DFT results

crystal, symmetry, theory, net magnetic moment μ [Bohr magnetons per atom]
Li3Hf3N5, "R3m, no. 160", DFT-r2SCAN, 0.0
Na6SbSI, "F-43m, no. 216", r²SCAN+rVV10, 0.0
BaFe2P2, "I4/mmm, no. 139", DFT-r2SCAN, 0.0
AcAlF6, "R-3m, no. 166", DFT-HSE06, 0.0
PaNiPt2, "Cmcm, no. 63", DFT-r2SCAN, 0.0
Na2Co2O5, "Ccc2, no. 37", DFT-r2SCAN, 0.0
EuTaN2, "Fd-3m, no. 227", DFT-r2SCAN, 1.7
MnReCl6, "C2, no. 5", r²SCAN+U, 0.0
Cu2GaSe2I, "Cmc2_1, no. 36", r²SCAN+rVV10, 0.0
KCa(OH)3, "R3c, no. 161", r²SCAN+rVV10, 0.0
Cs4GeO4, P-421c, DFT-r2SCAN, 0.0
Rb2K7Cl11, "P2/m, no. 10", r²SCAN+rVV10, 0.0
GaCrV2O6, "P1, no. 1", r²SCAN+U, 0.0
Y2ThO4F2, P-3m1, DFT-r2SCAN, 0.0
W2B, "I4/mcm, no. 140", DFT-PBE, 0.0
SrHgHf2O6, "R32, no. 155", DFT-PBE, 0.0